First-principles data

| formula | case | functional | remark | transition-state energy (relative to the separated reactants) [eV] | activation barrier (from the adsorbed state) [eV] |
|---|---|---|---|---|---|
| amorphous SiO2 with 4.1×10¹⁴ OH/cm² | reaction [C6H4N3]* + MoO2Cl2 → Cl* + [C6H4N3]MoO2Cl at a full inhibitor layer of benzotriazole (bound by benzotriazole + OH* → C6H4N3* + H2O; 2.1 per nm²), less one molecule per cell,, 1.45 nm² of surface per supercell | optB88-vdW//r2SCAN+rVV10 | not checked against measurements; an unconfirmed saddle; one patch of a glass that a learned potential made; the reference layer relaxed to a lower form; the slab has a lower form | 0.65 | 1.44 |